compound, space group, system, theory, result
NbRuIr, P63/mmc, -, HSE, lowest q = 0 optical phonon frequency ν_opt (minus sign if imaginary) 84.02 cm-1
Na3InP2, Ibam, -3% biaxial strain in the (001) plane, r2SCAN+D3(BJ)-ATM, lowest q = 0 optical phonon frequency ν_opt (minus sign if imaginary) 25.21 cm-1; direction-averaged optical dielectric constant 6.746; polarization-averaged long-wavelength refractive index 2.597
rhombohedral GeSb2Se2Te2, R-3m, +1% biaxial strain in the (10-10) plane, r²SCAN, lowest q = 0 optical phonon frequency ν_opt (minus sign if imaginary) -63.19 cm-1
tetragonal NiRh2Sc, P4/mmm, -, PET-OMat-S (machine-learned potential), lowest q = 0 optical phonon frequency ν_opt (minus sign if imaginary) 141.9 cm-1